Computed values

bare anatase TiO2(101), ordered monolayer of the thiol C4H10S (R-SH → RS* + H*, R = butyl, H* on a surface anion), 3.45 molecules per nm², 2 per cell
functional: rev-vdW-DF2
remark: not checked against measurements; protons moved, so the layer isn't quite the equation's product
SAM formation energy per molecule vs the unfunctionalized surface and gas-phase precursor (negative if exothermic): -1.01 eV
ΔE_rxn per unit area (vs uncoated surface + gas, negative if exothermic): -3.5 eV/nm²

zinc-blende InP, Mo_{In}, 1 × 10^20 defects per cm^3, each with charge +1 and 2 unpaired electrons, no phonon scattering by free carriers
functional: PBEsol (partly with r2SCAN force constants) + T-matrix and Boltzmann transport
remark: the same calculation in r2SCAN missed its lab check on dopants that give free carriers; leaves out scattering by the defect's spin or reorientation
average phonon-defect relaxation rate 1/τ at 0.5 THz, mass mismatch only: 0.0016 ns⁻¹
average phonon-defect relaxation rate 1/τ at 1 THz, mass mismatch only: 0.039 ns⁻¹
average phonon-defect relaxation rate 1/τ at 1.5 THz, mass mismatch only: 0.49 ns⁻¹
average phonon-defect relaxation rate 1/τ at 2 THz, mass mismatch only: 3.4 ns⁻¹
average phonon-defect relaxation rate 1/τ at 3 THz, mass mismatch only: 0.77 ns⁻¹

substitutional N at the O site in amorphous InGaZnO4 quenched at 270 K/ps, O site coordinated by one Ga (1.84 Å), two Zn (1.98, 2.15 Å) and one In (2.20 Å) in the pristine host, Fermi level at CBM, relative to ½N2 and ½O2
functional: DD-PBE0
remark: a learned potential made the glass; not checked against measurements, and a related check on crystals missed; a single hole may be bound too weakly; one site in one model
E^f (q = 0): 4.76 eV

an isolated pair of neutral Kr and Ru atoms, lowest electronic state found, relative to the separate atoms
functional: scalar-relativistic r2SCAN
remark: not checked against measurements
interatomic potential at 1.4 Å: 33.04 eV
interatomic potential at 1.5 Å: 21.89 eV
interatomic potential at 1.6 Å: 14.54 eV
interatomic potential at 1.8 Å: 6.194 eV
interatomic potential at 2 Å: 2.703 eV
interatomic potential at 2.2 Å: 1.374 eV